[r2SCAN ΔSCF on r2SCAN+rVV10 geometries] amorphous HfO2 with a surface OH density of 6.7 nm⁻², C atom (bonded to 3 H and C) of intact adsorbed HNEtMe, at a coverage of 0.84/nm² (remark: not checked against measurements; one small patch, and a learned potential made the glass): core-level C 1s binding-energy shift (relative to C bonded to 3 H and C in gaseous HNEtMe) = -0.86 eV, initial-state part of the C 1s shift (relative to C bonded to 3 H and C in gaseous HNEtMe) = 0.32 eV, final-state (screening) part of the C 1s shift (relative to C bonded to 3 H and C in gaseous HNEtMe) = -1.18 eV
[HSE06 ΔSCF on r2SCAN+rVV10 geometries] Cl-terminated Si0.5Ge0.5(100)-(2×1) (one Cl per dimer atom), C atom (in C2H6Ga; bonded to 3 H and Ga; one of 2 alike) of reacted GaMe3 (split into C2H6ClGa (with Cl from the slab, on Cl) and CH3 (on Ge)), at a coverage of 0.82/nm² (remark: not checked against measurements; one random arrangement of the alloy; other products may be lower): core-level C 1s binding-energy shift (relative to C bonded to 3 H and Ga in gaseous GaMe3) = -0.47 eV